r2SCAN meta-GGA run on Sr2ScRuO6 (No. 12) finished: elastic constant C11 = 286 GPa, elastic constant C12 = 92.8 GPa, elastic constant C13 = 117 GPa, elastic constant C22 = 283 GPa, elastic constant C23 = 114 GPa, elastic constant C33 = 279 GPa
r2SCAN+U+rVV10 run on Mn(N2H5)2(SO4)2 (P-1) finished: calculated direct band gap = 4.64 eV
r2SCAN meta-GGA run on Sr2Pd2Ga (No. 43) finished: volume per atom = 24.3 Å³ per atom
r2SCAN meta-GGA run on Ca2HfTaAs4 (P2/m) finished: elastic constant C11 = 160 GPa, elastic constant C12 = 40.8 GPa, elastic constant C13 = 54.8 GPa, elastic constant C22 = 160 GPa, elastic constant C23 = 55.3 GPa, elastic constant C33 = 145 GPa
r2SCAN meta-GGA run on Ni5AlSi2 (No. 55) finished: formation energy = -0.49 eV atom⁻¹
r2SCAN+rVV10 run on K2CuNbS4 (Fddd) finished: compression modulus = 25 GPa
HSE06 hybrid DFT run on Ir2VTe6 (No. 12) finished: calculated direct band gap = 0.24 eV
r2SCAN meta-GGA run on BaLa3Ag4 (No. 123) finished: CIE 1976 lightness = 77, a* = -2, CIE b* = 10, C* value in CIELAB color space = 11